crystal, space group, method, remark, E_f [eV per atom]
Sn₂Si₃C₂Ge₃, I4̄m2, r2SCAN, doubtful: it includes the strain energy of another functional's geometry, 0.39